crystal, case, functional, smallest Mn-Mn separation within the cluster [Å], shortest adsorbate–N(surface) distance [Å], Bader charge transfer from the cluster to the support (positive when the cluster loses electrons) [e], "μ_spin(cluster), Hirshfeld [μB]", adhesion energy relative to the free cluster frozen in its supported geometry (positive = bound) [eV]
Mn_2 cluster on an h-BN monolayer, lowest flat-lying form, r2SCAN+rVV10, 2.61, 2.45, 0.38, 10.0, 0.45